1. NaLi₂Cu₃Cl₆ in P31m, trigonal: PBE ΔH_f -1.12 eV/atom
2. GaAl3As2SbP in Pm, Cd substituting for Ga, 1 in 4: PBE ΔE_sub 0.89 eV
3. ordered Hf₀.₅Ti₀.₅Si₂ in Amm2, orthorhombic, (010) slab, 5.4 Å film: r2SCAN (remark: doubtful: it includes the strain energy of another functional's geometry) specific surface energy 2.14 J m⁻²
4. SnSi₅ in C2/m, monoclinic: GFN1-xTB (tight binding) G_H 39.57 GPa, VRH Young's modulus 102.0 GPa, ν (Hill average) 0.290, theoretical Vickers hardness (H_v, empirical model) 5.974 GPa
5. wurtzite magnesium telluride in P6₃mc, hexagonal, under -0.75% of biaxial strain in the (0001) plane: B3LYP calculated largest energy gap near the Fermi level 3.705 eV, calculated electronic gap between occupied and empty levels 3.705 eV [lab value: unstrained MgTe (β, wurtzite, P63mc): band gap 3.49 eV (direct)]
6. SnSSe, neutral Se vacancy in a sheet, 36-atom cell, from the pure elements: PBE (remark: doubtful) formation energy E_f 1.51 eV
7. ordered Hf₀.₅Ti₀.₅O₂ in C2/m, monoclinic: PET-MAD-S 1.6 (machine-learned potential) V/N 13.2 Å³ per atom
8. SiGe3N4O2 in P1, neutral N vacancy (site 1 of 4), 30-atom cell, from the pure elements: PBEsol (remark: doubtful) formation energy E_f 3.79 eV